| crystal | symmetry | system | method | remark | result |
|---|---|---|---|---|---|
| TiSiC$_2$ | R3m, no. 160 | +1.6% uniaxial strain along [11-20], other dimensions held | GGA-PBEsol | doubtful: the k-points may have missed a band edge, or a crossing of bands | theoretical band gap E$_g$ 1.20 eV |
| CoNi$_3$ | R$\bar{3}$m, no. 166 | -0.5% uniaxial strain along [0001] | GGA-PBEsol | - | average transverse strain 0.105 % |